Computed values

| crystal | space group | functional | remark | result |
|---|---|---|---|---|
| P-421c Pd4S(100) on Pnma BeAl2O4(101) | - | r2SCAN+rVV10 | this method failed a lab check: work of separation | work of separation 1.54 J/m² |
| AgAlO2 (11-20) (P63/mmc) on SnO2 (100) (P42/mnm) | - | r2SCAN+rVV10 | - | work of separation 1.49 J/m²; minimum atom–atom distance between film and substrate 1.77 Å; interface dipole potential -1.79 eV |
| zinc blende GaAs | F-43m | derived from HSE06 and from an estimate of the branch point (r2SCAN+rVV10) | - | shifted charge neutrality level (CNL) above the VBM 0.455 eV |
| ScB2 (10-11) (P6/mmm) on SrTiO3 (110) (Pm-3m) | - | r2SCAN+rVV10 | - | minimum atom–atom distance between film and substrate 1.44 Å; interface dipole potential -0.102 eV |
| TaN (10-10) (P-6m2) on Ba3P2O8 (0001) (R-3m), lattice match 2 | - | r2SCAN+rVV10 | - | minimum atom–atom distance between film and substrate 3.18 Å; interface dipole potential 1.07 eV |
| MgRh2O4 (110) (Fd-3m) covered by CoSn2 (101) (I4/mcm) | - | r2SCAN+rVV10 with HSE06 band edges | this method failed a lab check: a barrier's change between two metals on one substrate | n-type SBH 1.92 eV; p-type SBH 1.20 eV |
| Fm-3m YH2(111) on Fm-3m TaN(100), fit 2 | - | r2SCAN+rVV10 | - | work of separation 2.06 J/m²; minimum atom–atom distance between film and substrate 1.93 Å; ΔΦ (YH2 relative to TaN) 0.0428 eV |
| InGaAs2 (110) covered by Na | - | r²SCAN | - | γ_int -0.719 J/m² |
| YCuO2 (11-20) (P63/mmc) grown on CdS (100) (F-43m) | - | r2SCAN+rVV10 with HSE06 band edges | - | VBO (YCuO2 − CdS) 0.483 eV; CBO (YCuO2 − CdS) 2.30 eV |
| I4/m Nb4N5(100) on P3121 BiPO4(10-10) | - | r2SCAN+rVV10 | - | minimum atom–atom distance between film and substrate 2.12 Å |
| Ba3Nb2O8 (01-12) (R-3m) grown on Ag2O (110) (Pn-3m) | - | r2SCAN+rVV10 with HSE06 band edges | - | VBO (Ba3Nb2O8 − Ag2O) -1.67 eV; CBO (Ba3Nb2O8 − Ag2O) 3.49 eV |
| F-43m BeS(110) on P3221 SiO2(10-11), fit 2 | - | r2SCAN+rVV10 with HSE06 band edges | - | VBO (BeS − SiO2) 1.45 eV; CBO (BeS − SiO2) -2.33 eV |